| Compound | Space group | Method | Remark | E_form [eV/atom] |
|---|---|---|---|---|
| PdNi3Ge2Si2 | Pm | r²SCAN | doubtful: it includes the strain energy of another functional's geometry | -0.36 |